Simulation summary

Q: What does r²SCAN ΔSCF give for an O atom (bonded to 3 Zr at 2.07 to 2.23 Å; 0.6 Å from the defect's centre; 4.5 Å into the amorphous ZrO2 from the electrode's outer plane) at an O vacancy (3.9 Å into the amorphous ZrO2 from the electrode's outer plane) in a stack of TiN(001)/amorphous ZrO₂/TiN(001) with an excess of 5.2 O atoms nm⁻² (remark: atoms' shifts narrowly missed their lab check; one small model of the interface; includes a wider rearrangement of the stack; atoms move off their sites; the defect has rebonded away from its first site; the shift's zero is unsure by a few tenths of an eV)?
A: The O 1s core-level shift relative to the mean binding energy 3 to 5.5 Å from the metal in defect-free amorphous ZrO₂ is 0.36 eV.

Task: estimate the DD-r²SCAN result for fluorine substituting for oxygen next to the oxygen vacancy (F_O–V_O) in sapphire (Al₂O₃) (overall spin moment 1 μB when the defect charge is 0, 0 μB when it is -1) (remark: such values missed their lab check).
Answer: reorganisation energy λ for q = 0, starting at the q = -1 equilibrium geometry 1.41 eV, Huang–Rhys factor in charge state 0, starting from the geometry of charge state -1 21, accepting-mode phonon energy ħΩ for charge state 0, along the 0/-1 configuration coordinate 58 meV, reorganisation energy λ for q = -1, starting at the q = 0 equilibrium geometry 1.40 eV, Huang–Rhys factor in charge state -1, starting from the geometry of charge state 0 21 and accepting-mode phonon energy ħΩ for charge state -1, along the 0/-1 configuration coordinate 59 meV

Q: What does RPBE//rev-vdW-DF2 give for the reaction C2* → 2 C* on Si-terminated HfSi(210) (axes b < c < a) (remark: not checked against measurements; the surface itself rearranges)?
A: The reaction energy for separately adsorbed reactants and products is 1.08 eV.

Q: What does PW6B95-D3(BJ)//ωB97X-D3(BJ) give for the exit-channel complex of the gas-phase silylation Ti(CH₃CH(CH₃)O)4 + Si₂H₆ ⟶ Ti(CH₃CH(CH₃)O)3(SiH₃) + SiH₃OCH(CH₃)₂ (calculated as a singlet) (remark: not checked against measurements)?
A: The ΔH(298 K) relative to separated reactants is 4.8 kJ/mol.

Task: estimate the DD-PBE0 on r²SCAN geometries result for an extra Ge atom in amorphous Si4O5N2 (Fermi level at mid-gap) (remark: not checked against measurements; a learned potential made the glass; no lower charge was tried).
Answer: lowest-energy charge state 0.00 e

Task: estimate the DFT (LDA) result for polar orthorhombic Hf₀.₅Zr₀.₅O₂ (space group Pca2_1) with 12.5% of the cations replaced by Ta and 6.25% of the anions replaced by N (σ = 0, one Hf₁₄Zr₁₄Ta₄O₆₀N₄ SQS supercell, coherent polarization reversal with polar/spacer layer exchange) (remark: not checked against measurements).
Answer: energy difference between the reversed and initial states at fixed dopant positions 43.8 meV per formula unit and spontaneous polarization Ps (half the switched charge along c) 59.6 μC/cm2

Q: What does r²SCAN+rVV10 give for Si_S defect in a free-standing 1T-PtS₂ monolayer (remark: the same atoms are lower as another defect; a lower bound, as the guest's own compounds aren't counted; not checked against measurements)?
A: The formation energy of the neutral defect under Pt-rich conditions, with μ_Si referenced to diamond-structure Si is 0.90 eV and the formation energy of the neutral defect under S-rich conditions, with μ_Si referenced to diamond-structure Si is 1.45 eV.

Task: estimate the r²SCAN+rVV10 result for a slab of Pca2_1 Hf₀.₅Zr₀.₅O₂(111) in contact on both sides with the (111) surface of short-circuited iridium electrodes (6 cation planes thick, ordered alloy, fcc Ir strained to fit the film, abrupt single-domain model, polarization counted from cubic fluorite, with 1 O removed for each outermost cation at its top interface, polarized toward the top interface) (remark: not checked against measurements).
Answer: change in conduction band offset at the top electrode relative to the stoichiometric interface -0.95 eV

Task: estimate the rev-vdW-DF2 result for an ordered monolayer of the carboxylic acid C19H38O2 (R-COOH → RCOO* + ½ H2, R = octadecyl) on bare (110)-oriented niobium surface (molecules packed at 3.72 per nm², 2 to a cell) (remark: a carboxylate has bent over, and binds through its carbon too).
Answer: number of gauche defects in the chains 0 per cell, average number of bonds between adsorbate and surface, Nb 8 per molecule, average O–Nb bond length (molecule–surface) 2.22 Å and average C–Nb bond length (molecule–surface) 2.50 Å

Q: What does DFT-HSE06 give for nitrogen substituting for oxygen (N_O) in zircon-type ZrSiO₄ (remark: not checked against measurements)?
A: The zero-phonon line for electron capture in charge state 0 is 3.98 eV, the reorganization energy for electron capture by the q = 0 defect is 1.36 eV, the mean phonon energy of the q → q − 1 electron-capture transition with q = 0 is 70 meV, the S (Huang–Rhys, lower bound) for e⁻ capture at q = 0 is 19.4, the classical barrier height Eb for radiationless electron capture at defect charge 0 is 1.26 eV and the luminescence band maximum for radiative capture of an electron by the defect with charge 0 is 2.62 eV.

Task: estimate the r²SCAN+rVV10 result for an initially clean TiO₂-ended tetragonal SrTiO₃(001) slab in which 0.8 O nm⁻² have each been replaced by 2 F (periodic surface cell, 1.21 nm² in area) (remark: from a provisional projection).
Answer: back-bond strength as mean ICOHP before modification, Sr–O bonds that stay intact at surface Sr bonding to 1 added F -0.57 eV and average Sr-O back-bond ICOHP after surface modification (unbroken bonds, surface Sr with 1 added F) -0.58 eV

Q: What does optB88-vdW//rev-vdW-DF2 give for RuCl₂(CO)₃(ads) → RuCl₂(CO)₂(ads) + CO(ads) on the Al-terminated (100) surface of RuAl at a CH₃CH(CH₂)CH₃ precoverage of 1.9 nm⁻² (slab area 1.07 × 10⁻¹⁴ cm² per cell) (remark: the same calculation in rev-vdW-DF2 missed its lab check on clean surfaces' barriers; it may split as it lands)?
A: The Ea from the adsorbed reactant is 0.92 eV.

Task: estimate the DD-PBE0 on HSE06 geometries result for nitrogen substituting for oxygen next to the oxygen vacancy (N_O–V_O) in MgO (charge 0, spin 1/2, about C2v symmetry, nucleus: O with 6 Mg at 2.06 to 2.14 Å, 3.68 Å from the atom with the most spin, mean of 4 alike).
Answer: isotropic part of the ¹⁷O hyperfine tensor -8.11 MHz, anisotropic ¹⁷O hyperfine coupling constant b (A∥ = a + 2b) -2.02 MHz, oxygen-17 quadrupole coupling constant (QCC) 0.71 MHz and net unpaired spin inside the atomic Voronoi polyhedron 0.012 electrons

Q: What does LC-ωPBE-D3(BJ)/SMD//B3LYP-D4 give for the transformation of Si(NH₂)₃(NHSiF₃) plus H₂O into Si(NH₂)₄ plus SiF₃(OH) under aqueous conditions (1 mol dm⁻³ in pure water, undissociated forms, no explicit solvent) (remark: checked against only a few measurements)?
A: The ΔG at 25 °C is -14.0 kJ/mol.

Q: What does RPBE give for Co(0001)-supported Mg3 cluster (lowest-energy structure found, unreacted with the surface) (remark: the same calculation in r2SCAN+rVV10 missed its lab check)?
A: The per-atom dissociation energy of the supported cluster into isolated adatoms is 0.04 eV, the detachment energy of one atom to an isolated adatom is 0.10 eV, the per-atom energy with the bulk metal as zero is -0.28 eV and the Eb = (E_slab + n E_atom − E_cluster/slab)/n is 1.61 eV.

Task: estimate the RPBE on r²SCAN geometries result for Hf on Ta's site in amorphous Ta4N (mean over sites) (remark: not checked against measurements; a learned potential made the glass).
Answer: substitutional energy with respect to bulk hafnium and bulk tantalum -0.01 eV

Q: What does rev-vdW-DF2 give for BHI2 adsorbed on Mo(111) (remark: some starts fell apart, so it may be short-lived)?
A: The change in zero-point energy upon adsorption is -0.01 eV, the Bader charge on the adsorbate (net) is -0.26 e, the work function change upon adsorption at one adsorbate per 1.2 nm² is -0.29 eV and the highest harmonic vibrational frequency of the adsorbate is 2632 cm-1.

Task: estimate the PBEsol ΔSCF on r²SCAN+rVV10 geometries result for a surface Ni atom (bonded to 6 Si, and to Ru of the adsorbate; 1.3 Å below the adsorbate-free surface's top heavy atom) beside intact adsorbed RuCp2 on clean NiSi(010) (Pnma setting, b the shortest axis) (at a coverage of 0.89/nm²) (remark: its lab check passed, but had no case like this; the thin slab distorts; the surface is metastable, as it has a lower form; partly dissociated, with a bond stretched by over 18%).
Answer: nickel 2p3/2 core-electron binding energy shift (ΔCEBE) from the same level in the substrate -0.35 eV

Task: estimate the HISS + transition-state theory with a kT/h prefactor result for an N vacancy near the interface of SiO₂ on polar GaN surfaces (0.7 Å into the GaN from interface 2, the N face, (000-1), of GaN against SiO2, total charge +1, reaction: among the atoms of the N vacancy + H2, a step that breaks Ga-H and Si-H and forms Ga-H and Si-H) (remark: one path at one site in one model; a more direct path may be much lower; the products have a lower arrangement; not checked against measurements).
Answer: decadic logarithm of the ZPVE-corrected rate constant of the reverse reaction in s⁻¹ at 125 °C 8.5 and decadic logarithm of the ZPVE-corrected rate constant of the reverse reaction in s⁻¹ at 400 °C 10.5

Task: estimate the r²SCAN+rVV10 result for orthorhombic P (001) in Cmce (black-phosphorus-type structure, axes a < c < b, 17.9 Å slab, with a stepped cut in a cell of 3.30 × 10.68 Å, for the P atom 2.36 Å below the outermost atom).
Answer: q_Bader 0.00 e and nearest-neighbour P-P distance 2.235 Å

Q: What does DD-PBE0 on HSE06 geometries give for copper substituting for silicon (Cu_Si) in zincblende SiC (3C polytype, charge 0, spin 3/2, about Td symmetry, nucleus: Cu with 4 C at 2.01 Å, part of the defect and with the most spin)?
A: The net unpaired spin inside the atomic Voronoi polyhedron is 0.670 electrons.

Task: estimate the DFT-HSE06 result for an F-decorated As vacancy near the Al₂O₃ interface on the Ga-terminated GaAs(001) surface (1.7 Å into GaAs from interface 1 (cation-terminated top (001) face of GaAs, in contact with Al₂O₃)) (remark: one site in one model; its depth differs with its charge).
Answer: spin-only total magnetic moment of the supercell, charge state -2 0.00 μ_B, length of the shortest bond formed by the F atom, with Ga, charge state -2 1.799 Å and intrinsic atomic orbital charge, F atom, q = -2 -0.54 e

Q: What does DFT-r2SCAN give for a Ga atom (bonded to 4 O; 2.96 Å from the defect) at an O vacancy holding one H (charge -1; as H on metal; the missing O was bonded to 1 In and 3 Zn; nearest metals In at 1.6 Å, Zn at 2.0 Å, Zn at 2.0 Å, Zn at 2.2 Å and Zn at 3.1 Å) in amorphous phase of In-Ga-Zn-O with 2:1:3 cation stoichiometry (remark: not checked against measurements; a learned potential made the glass; it may ionize in a larger cell; metals trap two of the electrons, and in HSE06 such forms are almost never as stable as charge +1; without the cell's charged background, about 0.2 eV higher per unit of positive charge; with the core hole its sign may differ)?
A: The initial-state Ga 1s core-level shift (CLS) from the mean Ga binding energy in the defect-free film is -0.21 eV and the Ga 1s binding energy shift in the initial-state approximation, relative to the same atom without the defect is -0.07 eV.

Task: estimate the HSE06 at r²SCAN's lattice result for the zinc vacancy next to interstitial hydrogen (V_Zn–Hᵢ) in zincblende ZnS in F4̄3m (charge -1, C3v symmetry, local vibrational mode: the 3rd highest of 3, mostly of atoms other than the defect's H, 2-fold degenerate, in a phonon gap) (remark: its lab check passed, but had no case like this).
Answer: harmonic mode frequency ω (64-site supercell, Brillouin zone sampled at one point) 261 cm-1